{"formula": "Cu_Si substitutional defect at the (114) symmetric [1-10]-tilt grain boundary in C11b WSi2", "case": "1 solute atom per 0.82 nm²", "xc": "RPBE", "remark": "not checked against measurements", "segregation energy from a substitutional site in bulk WSi2 (negative if bound) (most stable site) [eV]": -1.02}